DFT results

formula; space group; system; functional; remark; result
BeZnSeTe; R3m; +4.5% uniaxial strain along [1-100]; GGA-PBEsol; doubtful; static dielectric constant 10
SiGe; P2₁, No. 4; ε_[100] = -2%, uniaxial; r²SCAN; -; static dielectric constant 22
ZnCd₃Se₄; P-43m, No. 215; -; PET-OMAD-S+D3(BJ) (machine-learned potential); -; volume 26 Å³/atom
CsRbNa₂BrCl₃; Cm, No. 8; -; r²SCAN+rVV10; doubtful: it includes the strain energy of another functional's geometry; formation energy -2.1 eV/atom